Ru(0001), with a quarter layer of O in hcp hollows (2×2), surface Ru atom (bonded to 9 Ru, and to Cl of the adsorbate; 1.2 Å below the adsorbate-free surface's top heavy atom) beside intact adsorbed SiMe2Cl2, coverage 0.99 per nm² | r2SCAN ΔSCF on r2SCAN+rVV10 geometries (remark: its lab check passed, but had no case like this; at best metastable, as a reacted form is lower) | EB(Ru 3d5/2) (EF = 0, calibrated to one experimental line) 279.59 eV | EB(Ru 3d5/2) − EB(substrate Ru 3d5/2) -0.40 eV | initial-state contribution to the Ru 3d5/2 core-level shift relative to the substrate peak -0.37 eV | final-state (screening) contribution to the Ru 3d5/2 binding energy shift from the substrate line -0.03 eV